| formula | symmetry | method | remark | energy of mixing from NiSi2 and RuSi2 in the Fm-3m structure [meV/atom] |
|---|---|---|---|---|
| NiRu3Si8 | Pm-3m | PBE | doubtful: the cell and its end members may not have kept one structure | -40.41 |